Computed values

a Si dangling bond (backed by three O) with Al in place of the Si near the interface of SiO2 on Si(001) (at a depth of 3.1 Å in amorphous SiO₂ from interface 1) was studied in HSE (remark: one site in one model; shallow levels aren't counted), where its q for all EF within the Si band gap equals 0.00 e.